- hexagonal MgSnSeTe [P63mc, no. 186]: vdW-DF (remark: doubtful: it includes the strain energy of another functional's geometry) formation energy -0.71 eV/atom
- cubic PdAuSn [F-43m, no. 216]: SCAN formation energy -0.17 eV/atom
- monoclinic Cu3SbTe4 [C2/m, no. 12]: r2SCAN meta-GGA formation energy 0.00 eV/atom
- rhombohedral Fe2NiB3 [R32, no. 155]: RPA@r2SCAN formation energy 0.08 eV/atom
- tetragonal Cs2AlH4F [P4/mmm, no. 123]: SevenNet-0 (machine-learned potential) formation energy -0.80 eV/atom
- Sc6As3Sb2Bi [C2/m]: DFT (PBEsol) formation energy -1.14 eV/atom
- trigonal ordered HfS0.4Se0.8Te0.8 [P3m1, no. 156]: r2SCAN+D3(BJ) formation energy -1.38 eV/atom
- ZrTiFe2Ir2Si2 [P-4m2]: RPA@r2SCAN formation energy -0.57 eV/atom
- tetragonal FeGaAl [P42/mmc, no. 131]: SevenNet-l3i5 (machine-learned potential) (remark: not the ground state) formation energy -0.33 eV/atom
- orthorhombic Y3Sb2Se [Immm, no. 71]: DFT-LDA (remark: doubtful: it includes the strain energy of another functional's geometry) formation energy -1.44 eV/atom
- hexagonal RbLuTe2 [P63/mmc, no. 194]: r2SCAN+SOC formation energy -1.57 eV/atom
- tetragonal SrAg2Pb2 [P4/nmm, no. 129]: r2SCAN+rVV10+SOC formation energy -0.26 eV/atom
- orthorhombic ordered GaAs0.5Sb0.5 [Amm2, no. 38]: TM (remark: doubtful: it includes the strain energy of another functional's geometry) formation energy -0.17 eV/atom
- orthorhombic ordered HfSTe0.5Se0.5 [Imm2, no. 44]: PET-MAD-S 1.6 (machine-learned potential) formation energy -1.54 eV/atom
- Nb3Ru5Cu4 [Pmmm]: MACE-MPA-0 (machine-learned potential) formation energy -0.07 eV/atom
- rhombohedral Sn2HfGeO6 [R3, no. 146]: r2SCAN+rVV10 formation energy -2.26 eV/atom